phonons alone in r2SCAN, at 300 K gives OTi12Zr6 [R-3m] a conduction-electron mean free path at 300 K calculated with r2SCAN plus any correction for spin-orbit interaction of 1.8 nm and a ρ_ph(300 K) of 119.42 micro-ohm cm.
r2SCAN predicts that AlO5SrTa [C2/c] has a bulk modulus K of 129 GPa.